First-principles data

- Ti₂Ta₃NbN₆ in P-6m2: SevenNet-l3i5 (machine-learned potential) formation enthalpy -1.29 eV/atom
- Ge₃Si₅ in Cm: GFN1-xTB (tight binding) average volume per atom 22.9 A^3/atom
- SbB₆N₇ in Fmm2: PET-OMat-S+D3(BJ) (machine-learned potential) average volume per atom 10.2 A^3/atom
- Li₂Sn₂C₃ in R3m, -0.8% biaxial strain in the (0001) plane: DFT (r2SCAN) computed E_g 0.00 eV